First-principles data

HSE06+BSE run on monoclinic BrCLaN2 in P21/m, No. 11 (remark: doubtful) finished: binding energy of the lowest direct exciton = 0.761 eV, energy of the lowest bright exciton = 4.010 eV, refractive index at 589 nm with excitons = 2.250
r2SCAN run on tetragonal At2Cs2I2Pb in I4/mmm, No. 139, P = 1.5 GPa finished: lattice constant a = 6.129 Å, density = 5.340 g/cm³, mean distance to the nearest neighbour = 3.301 Å, mean distance from the I site to its 2 nearest neighbours = 3.064 Å